First-principles data

According to DFT (LDA), AlCoTi (Cmcm) (remark: doubtful: it includes the strain energy of another functional's geometry) has an E_form of -0.53 eV/atom.
At the RPA@r²SCAN level, NiCoB2 (Pmc21) shows an E_form of -0.19 eV/atom.
At the DFT (LDA) level, NbOBr2 (C2) (remark: doubtful: it includes the strain energy of another functional's geometry) shows an E_form of -1.94 eV/atom.
At the PET-OMat-S (machine-learned potential) level, Ti4GeC2Bi (P-6m2) shows an E_form of -0.67 eV/atom.
According to DFT-r2SCAN, AlMo3V3 (P-1) has an E_form of -0.15 eV/atom.
At the DFT-r2SCAN level, RhScAs (Pnma) shows an E_form of -1.22 eV/atom.
According to BEEF-vdW, AgRb2Br3Cl (Amm2) has an E_form of -1.35 eV/atom.
According to rVV10, a sheet of TaMo4S10 (Cm) (1 layer) has an E_form of -0.91 eV/atom.
According to r²SCAN+D4, Zn8Se3Te5 (Cm) (remark: doubtful: it includes the strain energy of another functional's geometry) has an E_form of -0.63 eV/atom.
According to SCAN+rVV10, CdAg2SiSe2Te2 (C2) (remark: doubtful: it includes the strain energy of another functional's geometry) has an E_form of -0.25 eV/atom.
At the DFT-r2SCAN level, Ag3Te (P63/mmc) shows an E_form of 0.01 eV/atom.
According to DFT-PBEsol, Mg2Y6C (C2/m) has an E_form of -0.15 eV/atom.
At the SevenNet-0 (machine-learned potential) level, In2Sc3Se6 (C2/m) shows an E_form of -1.29 eV/atom.
At the PET-OMAD-S (machine-learned potential) level, AgAl3Cu12 (C2/m) (remark: doubtful) shows an E_form of -0.12 eV/atom.
According to DFT-PBEsol, SnMg4Se2STe2 (Pm) has an E_form of -0.93 eV/atom.
At the DFT-PBEsol level, RbGeF2Cl (P21/m) shows an E_form of -2.10 eV/atom.